| formula | symmetry | functional | result |
|---|---|---|---|
| NaSbI4 | C2/m, No. 12 | r2SCAN+rVV10 | calculated band gap Eg 1.65 eV |
| ZrMg6Ca | P4/mmm, No. 123 | r²SCAN | Vzz(Ca) -0.65 ×10²¹ V/m²; EFG asymmetry parameter η at the Ca site 0.00; Ca NQCC (absolute value) 0.643 MHz; highest ν_NQR(Ca) 0.138 MHz; Vzz(Zr) 1.70 ×10²¹ V/m²; EFG asymmetry parameter η at the Zr site 0.00 |
| ScMg2Rh4In | P4/mmm | r²SCAN | atomic volume 15.6 Å^3/atom |
| Mn2NiO4 | Fdd2, No. 43 | r2SCAN+U | energy above the convex hull 68 meV per atom; ρ_calc 5.13 g/cc |